{"formula": "rhombohedral Ge1 In2 O6 Zn1", "sg": "R3̄", "case": "In_{Ge}⁰ defect, 40-atom cell", "xc": "PW91", "remark": "doubtful", "net spin moment of the cell [μB]": 0.159, "largest spin moment on one atom [μB]": 0.010}
{"formula": "tetragonal Bi2 O2 Se1", "sg": "I4/mmm", "case": "Se_{Bi}⁰ defect, 25-atom cell", "xc": "DFT-PBEsol", "remark": "doubtful", "net spin moment of the cell [μB]": 0.403, "largest spin moment on one atom [μB]": 0.128}
{"formula": "Al1 N1", "case": "V_{N}⁰ defect, 36-atom cell", "xc": "r2SCAN+D3(BJ)", "remark": "doubtful", "net spin moment of the cell [μB]": 1}
{"formula": "rhombohedral Fe1 Mg3 S8", "sg": "R3̄", "case": "N_{S} defect (next to 1 S), 12.5% N", "xc": "DFT-PBE", "remark": "doubtful", "net spin moment of the cell [μB]": 0.913}
{"formula": "rhombohedral ZnIn₂S₄", "sg": "R3m", "case": "Sb_{S} defect (next to 3 In), 25% Sb", "xc": "r2SCAN+D3(BJ)", "remark": "doubtful", "net spin moment of the cell [μB]": 0.306, "largest spin moment on one atom [μB]": 0.123}
{"formula": "rhombohedral Cr1 Na1 Se2", "sg": "R3̄m", "case": "Cd_{Na} defect, 1 in 7", "xc": "DFT (LDA)", "remark": "doubtful: the moment doesn't fit the electron count, so bands are partly filled on this k-mesh", "net spin moment of the cell [μB]": 21.49, "largest spin moment on one atom [μB]": 2.791}
{"formula": "gamma-Sn₃N₄", "case": "Nᵢ⁰ defect, 28-atom cell", "xc": "DFT-PBEsol", "remark": "doubtful", "net spin moment of the cell [μB]": 0.221, "largest spin moment on one atom [μB]": 0.062}
{"formula": "tetragonal ordered KBr₀.₅Cl₀.₅", "sg": "P4/mmm", "case": "V_{Br}⁰ defect, 32-atom cell", "xc": "DFT-PBEsol", "net spin moment of the cell [μB]": 1, "largest spin moment on one atom [μB]": 0.008}